Compound; Space group; Case; Method; Result
MgScNi; P-62m; (10-10) surface, 12.1 Å film; optPBE-vdW; surface energy γ 1.23 J m-2
1T-TiS2; P-3m1; Li substituting for Ti, 1 in 9; r2SCAN+rVV10; "unit-cell parameter a 3.424 Å; unit-cell parameter c 5.575 Å; mean dopant-site bond length (CN = 6) 2.508 Å; volume change per atom -2.148 %"
FeIr5; Cmmm; neutral Fe vacancy defect (Vac_Fe), 48-atom cell; r2SCAN; "mean radial displacement of the defect's first coordination shell (positive outward) -0.018 Å; max. displacement of host atoms 0.026 Å"
Sc2N; R-3m; (11-20) slab, 6.4 Å film; r2SCAN; "mean NN distance 2.080 Å; slab thickness between the outermost nuclei 4.865 Å; minimum distance between any two atoms 2.004 Å"